Simulation summary

oxidation of the Ge-H bond in the SiGe cluster model Ge(GeH3)2(SiH3)-H by aqueous peracetic acid, etchant conc. 1 M, single-step oxidation, 3 added explicit H₂O by B3LYP-D4/C-PCM (remark: this method missed its lab check; B3LYP-D4 and ωB97M-V disagree, so the saddle may be misplaced; ωB97M-V's barriers for Ge and SiGe are far above those from measured etch rates) → ΔG at 25 °C from the lower to the upper of the two points defining the ωB97M-V barrier 84.6 kJ mol⁻¹